According to DFT (PBEsol), ordered BeZn1.5Cd0.5SeTe2 [C2] (uniaxial strain ∥ [100]: -2%) has an E_strained − E_unstrained of 1.490 meV atom⁻¹ and a uniaxial stress (+ tensile, − compressive) of -0.937 GPa.